Simulation summary

the 180° (100) wall between ferroelectric domains of Pca21 orthorhombic HfO2 (tetragonal displacement pattern conserved, polar layers translated by 1/2 unit cell, (εa, εb) = (-1.5%, 0%) perpendicular to P) was studied in r²SCAN+rVV10 (remark: not checked against measurements), where its calculated bandgap energy (of a single domain, on the supercell's k-mesh) equals 4.98 eV, its calculated bandgap energy (with the walls, on the supercell's k-mesh) equals 4.87 eV, its valence band edge relative to the single-domain value equals 0.06 eV and its Ec − Ec(single domain) equals -0.05 eV.

the gas-phase reaction MoOCl4 + Si(OH)2(OSiH3)2 → Mo(OSi(OH)(OSiH3)2)(OH)Cl4 (second reactant: a molecular model of a geminal silanol; surface modeled: silica) was studied in PBE0-D3(BJ)//ωB97X-D3(BJ) (ωB97X-V for some structures) (remark: not checked against measurements), where its activation enthalpy ΔH‡ at 298 K for the singlet pathway from isolated reactants equals 81.9 kJ mol⁻¹.

Within harmonic transition-state theory on optB88-vdW//rev-vdW-DF2, the reaction Al(Me-amd)(CH3)2* → Al(CH3)2* + Me-amd* on Ru(10-11) (Me-amd: N,N'-dimethylacetamidinate) (remark: the same calculation in rev-vdW-DF2 missed its lab check on barriers) is found to have a log10 of the rate constant of the forward reaction in s⁻¹ at 200 °C of 9.0, a log10 of the rate constant of the forward reaction in s⁻¹ at 300 °C of 9.7, a log10 of the rate constant of the forward reaction in s⁻¹ at 400 °C of 10.3, a log10 of the reverse rate constant in s⁻¹ at 300 °C, per site at unit coverages of 5.7 and a log10 of the reaction probability per gas-surface collision at 300 °C of 0.0.

the Ti–H bond in gas-phase TiH was studied in B2GP-PLYP-D3(BJ)//ωB97X-D3(BJ) (remark: not checked against measurements; a ground state's spin is unsure), where its BDE at 0 K equals 2.10 eV.